First-principles data

At the DFT-HSE06 level, Ga3Ba3SbSi2O14 (space group P321) shows a magnetic moment of 0.00 μB per atom. At the DFT-r2SCAN level, PdNi5 (space group Cmmm) shows a magnetic moment of 0.69 μB per atom. At the DFT-r2SCAN level, VHfSi (space group P4/nmm) shows a magnetic moment of 0.00 μB per atom. According to DFT-r2SCAN, ZnNi3B2 (space group C2/m) has a magnetic moment of 0.00 μB per atom. According to r2SCAN+rVV10, SnCaSe2 (space group I41/amd) has a magnetic moment of 0.00 μB per atom. According to r2SCAN+U, In2V2O7 (space group P-1) (remark: the magnetic order is undecided) has a magnetic moment of 0.18 μB per atom. According to r2SCAN+rVV10, CsCu2NbTe4 (space group Pna21) has a magnetic moment of 0.00 μB per atom. According to DFT-r2SCAN, ordered Hf0.5Ti0.5O2 (space group P21212) has a magnetic moment of 0.00 μB per atom. At the DFT-r2SCAN level, SmThCN (space group R3m) (remark: 4f moments left out) shows a magnetic moment of 0.00 μB per atom. According to DFT-HSE06, Ta2O9Te2 (space group P21/c) has a magnetic moment of 0.00 μB per atom. According to r2SCAN+rVV10, AuLiI4 (space group P21/c) has a magnetic moment of 0.00 μB per atom. According to r2SCAN+rVV10, Mg3Se2S (space group P-3m1) has a magnetic moment of 0.00 μB per atom. At the DFT-r2SCAN level, Ta5ZrC5 (space group Cm) shows a magnetic moment of 0.00 μB per atom. According to DFT-r2SCAN, SrGe7N10 (space group Pc) has a magnetic moment of 0.00 μB per atom. At the DFT-r2SCAN level, pyrochlore Ni2Hg2SF6 shows a magnetic moment of 0.00 μB per atom. At the DFT-r2SCAN level, Rh3NiDy4 (space group Pmmm) (remark: 4f moments left out) shows a magnetic moment of 0.00 μB per atom. According to DFT-r2SCAN, Sn12Ni4Ba (space group Im-3) has a magnetic moment of 0.00 μB per atom. At the revTPSS level, InPt (space group P63/mmc) shows a magnetic moment of 0.00 μB per atom. At the DFT-r2SCAN level, ScRh7 (space group Fm-3m) shows a magnetic moment of 0.00 μB per atom. According to DFT-r2SCAN, MoCr3Al24Ca16O64 (space group I-4) has a magnetic moment of 0.00 μB per atom. At the DFT-r2SCAN level, Al6Cu3Ni (space group P3m1) shows a magnetic moment of 0.00 μB per atom. According to DFT-r2SCAN, TiNiAs2 (space group P-3m1) has a magnetic moment of 0.00 μB per atom. According to DFT-r2SCAN, NiAs-type TiSb (space group P63/mmc) (remark: the magnetic order is undecided) has a magnetic moment of 0.00 μB per atom. According to HSEsol, In16MgGe7Te32 (space group I-4) has a magnetic moment of 0.00 μB per atom.